## O vacancy near the interface of monoclinic-phase HfO2(001) on an amorphous SiO2 layer, 2.0 Å deep in a-SiO2, measured from interface 1
HSE results
remark: one site in one model; shallow levels aren't counted; a nearby site is lower; a lower state of another sort isn't counted
stable charge with the Fermi level at the VBM of monoclinic HfO2: 2 e
stable charge with the Fermi level at the CBM of monoclinic HfO2: 0.00 e